p(2×2)-O/Ir(111) (0.25 ML, fcc hollow), surface Ir atom (bonded to H and 9 Ir, and to C of the adsorbate; 1.1 Å below the adsorbate-free surface's top heavy atom) beside reacted Ta(NMe2)5 (split into C10H28N5Ta (on Ir and O) and 2 × H (on Ir)), θ = 0.98 nm⁻²
functional: r2SCAN+rVV10
remark: other products may be lower
iridium–hydrogen bond length: 1.77 Å
smallest bonded Ir–Ir distance: 2.66 Å
max. Ir-Ir bond distance: 2.93 Å
r(Ir_surf–C_ads): 2.06 Å